{"formula": "WPrN3", "sg": "R3c", "xc": "DFT (r2SCAN)", "atomic volume [Å³ per atom]": 12.8}
{"formula": "CeAgP4O12", "sg": "P21/c", "xc": "r²SCAN+U shifted to the HSE06 gap", "static index of refraction (electronic only)": 1.62, "high-frequency dielectric constant ε_∞": 2.61, "refractive index at a wavelength of 589 nm": 1.63, "double refraction at long wavelengths": 0.033, "birefringence at a wavelength of 589 nm": 0.035, "constringence": 83}